tetragonal TiV5Mn4 intermetallic (space group P4/mmm), (101) slab, slab thickness = 11.2 Å by HSEsol -> electron work function 4.00 eV
monoclinic manganese zirconium sulfide MnZrS3 (space group P21/m) by HSE -> net magnetic moment μ 1.00 μB/atom
VFeIrPt (space group Pmmm), Os substituting for Fe, 1 in 8 by r²SCAN (remark: doubtful) -> density of electronic states g(E) within roughly 0.4 eV on either side of the Fermi level 0.585 states/eV per atom, spin polarisation in the vicinity of the Fermi level -49.04 %, net spin magnetic moment per cell 12.96 μB, maximum spin magnetic moment on a single atom 3.163 μB
MgPd5Ag4 (space group P4/mmm), (110) surface, 8.9 Å film by r²SCAN -> avg. NN distance r_NN 2.709 Å, film thickness measured between the outermost atomic centers 7.068 Å, minimum distance between any two atoms 2.601 Å
monoclinic yttrium scandium nitride YSc4N5 (space group C2/m) by GGA-PBEsol (remark: without LO-TO splitting) -> top zone-centre optical mode 614 cm^-1
Fe5Rh, (100) film, about 13 Å thick, with Os for the outermost Fe by HSE -> net magnetic moment μ 2.05 μB/atom
orthorhombic Sc3NiCu2 intermetallic (space group Cmmm), neutral Sc_{Cu}, supercell of 24 atoms by HSE -> density of electronic states g(E) within roughly 0.4 eV on either side of the Fermi level 0.553 states/eV per atom
trigonal Zn4Cd2S3Se3 (space group P3m1), P_{S} (site 1 of 3), on 1 of 12 sublattice sites by MACE-MPA-0+D3(BJ) (machine-learned potential) -> ΔE_sub 1.38 eV
(010)-oriented orthorhombic Sn2Pb3SeTe4 surface (space group Imm2), slab thickness = 12.6 Å by HSE -> electron affinity 3.36 eV
triclinic PdLa4SeSO (space group P-1) by MACE-MPA-0 (machine-learned potential) -> enthalpy of formation -1.84 eV atom⁻¹
trigonal Pt2Al3 intermetallic (space group P-3m1), neutral V_{Pt}, supercell of 45 atoms by vdW-DF2 -> density of electronic states g(E) within roughly 0.4 eV on either side of the Fermi level 0.239 states/eV per atom
monoclinic In8Sn3 intermetallic (space group C2/m), (110) slab, slab thickness = 4.3 Å by HISS (remark: doubtful: it includes the strain energy of another functional's geometry) -> surface energy per unit area 0.45 J/m²